Simulation summary

HSE run on Li₂PbGeSe₄ (I4̄2m) finished: calculated minimum direct band gap = 2.497 eV
N12-SX run on Al₂Si₂O₇ (P2₁/c) finished: calculated band gap = 7.6 eV
HSE run on Ni₂ZnAl₂ (P4/mbm), Ni(Zn)[0], calculated in a cell of 30 atoms finished: density of electronic states g(E) within roughly 0.4 eV on either side of the Fermi level = 0.220 states/eV per atom
r²SCAN run on Y₆Bi₅Te (010) (C2/m), 19.8 Å thick layer finished: mean nearest-neighbour (NN) spacing = 3.107 Å, z_max − z_min of the slab's atomic positions = 18.22 Å, smallest interatomic separation = 3.010 Å
TM run on ScPd₆Ga₂ (C2/m) finished: density of electronic states g(E) within roughly 0.2 eV on either side of the Fermi level = 0.421 states/eV per atom
r²SCAN run on Si2GeSn (Ama2) finished: elastic-constant Debye temperature TD = 361.4 K
HSE run on Cu₄ZnCdGe₂S₄Te₄ (P1) finished: 50th-percentile optical transition energy = 4.590 eV
PET-OMat-S (machine-learned potential) run on InAl3AsSb3 (Pm), neutral In vacancy, 32-atom cell, from the pure elements finished: defect formation energy = 2.1 eV
PBEsol+SOC run on Co5Pd4Ni (P3m1) finished: density of electronic states g(E) within roughly 0.4 eV on either side of the Fermi level = 1.111 states/eV per atom, highest spin moment of any atom = 1.966 μ_B, magnitude of the largest atomic orbital magnetic moment = 0.105 μ_B
r²SCAN run on Mg4CoRh3Si2 (Amm2) finished: average bond length from Rh to its 3 closest atoms = 2.394 Å
r²SCAN run on V₃Mo (Immm) finished: cell length a = 3.028 Å, b-axis length = 4.283 Å, unit-cell edge length c = 8.523 Å, D_calc = 7.476 g/cm3, mean nearest-neighbour (NN) spacing = 2.588 Å, smallest interatomic separation = 2.577 Å
GGA-PBEsol run on HfPdAu₂ (001) (Pmmn), 5.0 Å thick layer (remark: doubtful) finished: electron work function = 4.7 eV